Calculated properties

| formula | symmetry | functional | remark | highest optical phonon frequency at Γ [cm-1] |
|---|---|---|---|---|
| calcium zirconium trioxide | P4/mbm | rigid-ion Morse (force field) | without LO-TO splitting | 927 |
| CoPdNiSi6 | P3m1 | MACE-MPA-0 (machine-learned potential) | without LO-TO splitting | 356 |
| ordered Mg0.2Cd0.8S0.2Te0.8 | I-4m2 | r2SCAN | without LO-TO splitting | 279 |
| Ga2Al3N4P | I-4m2 | PET-OMAD-S (machine-learned potential) | without LO-TO splitting | 726 |